Simulation summary

crystal & system & method & remark & result \\
\hline
α-cristobalite SiO$_2$(101) slab terminated by 4.9 single Si–OH groups per nm² of surface & etch step (*O)GeF3 + HCl(g) → *OH + GeClF3(g) (HCl breaking the last Ge-O back bond; once the site has reacted with 2 HF; Ge in place of the reacting Si atom; the site also has a dative bond to *OH), 1.63 nm² slab model & RPBE//r2SCAN+rVV10 & r2SCAN+rVV10 missed its lab check on barriers & activation barrier (from the adsorbed state) 1.15 eV; transition-state energy (relative to the separated reactants) 1.11 eV; reverse barrier (from the adsorbed products) 1.90 eV \\
hydrogen-terminated silicon (110) with one Si-H bond per top-layer atom & etch step (*Si)SiF3 + H2O(g) → *SiH + SiF3(OH)(g) (H2O breaking the last Si-Si back bond; once the site has reacted with 2 HF), 1.25 nm² slab model & rev-vdW-DF2//r2SCAN+rVV10 & r2SCAN+rVV10 missed its lab check on barriers & activation barrier (from the adsorbed state) 1.08 eV; transition-state energy (relative to the separated reactants) 0.92 eV \\